{"compound": "CoFeP", "space_group": "Pnma", "system": "(210) surface", "method": "r²SCAN", "work function [eV]": 4.75}
{"compound": "Hg4Te3S", "space_group": "P-43m", "method": "r2SCAN+rVV10", "density [g/cm³]": 7.82, "energy above competing phases [meV/atom]": 33, "cohesive energy [eV/atom]": 1.84, "states at Fermi level [per eV per atom]": 0.01}
{"compound": "VZrNd2O6", "space_group": "P21/c", "method": "r²SCAN", "density [g/cm³]": 6.70, "energy above competing phases [meV/atom]": 27}
{"compound": "β-sodium aluminate", "system": "(110) surface", "method": "r2SCAN+rVV10", "ionization potential [eV]": 4.00}